DFT results

CAM-B3LYP+SOC run on GeOP2Ti (space group Cc) finished: average volume per atom = 22.6 Å3/atom
DFT (r2SCAN) run on P5Y (space group P2_1/m), -0.8% uniaxial strain along [010] finished: average volume per atom = 20.4 Å3/atom
DFT-PBEsol run on Cl2FLu (space group C2/c), at 12 GPa finished: average volume per atom = 16.6 Å3/atom
r2SCAN+SOC run on SSeTe2Zn4 (space group P3m1) finished: average volume per atom = 24.8 Å3/atom
DFT (LDA) run on Ba2Cu3 (space group R-3m) finished: average volume per atom = 25.8 Å3/atom
HSEsol run on Co2MgNb (space group P4/mmm) finished: average volume per atom = 14.7 Å3/atom
DFT (r2SCAN) run on Cs3Rb5Se4 (space group Pm) finished: average volume per atom = 41.7 Å3/atom
HISS run on SiTaTi (space group I4/mmm) finished: average volume per atom = 15.4 Å3/atom